## interstitial H near SiO₂ on the (0001)/(000-1) faces of 4H-SiC, model 3, 0.1 Å into the amorphous SiO2 from interface 2, the C face, (000-1), of 4H-SiC against SiO2, bonded to 1 C at charge +1, bonded to 1 Si at charge -1
HISS results
remark: one site in one model; a metastable level in HSE06; its depth differs with its charge; the same calculation in HSE06 missed its lab check
ε(0/-1) − E_VBM, 4H-SiC: 2.02 eV